formula & symmetry & functional & G_Hill [GPa] & modulus of elasticity (Hill average) [GPa] & elastic constant C11 [GPa] & elastic constant C12 [GPa] & elastic constant C13 [GPa] & elastic constant C33 [GPa] \\
\hline
trigonal Ga2BP3 & P3m1 & PET-MAD-S 1.6 (machine-learned potential) & 67.65 & 165.7 & 188.5 & 54.69 & 44.82 & 238.8 \\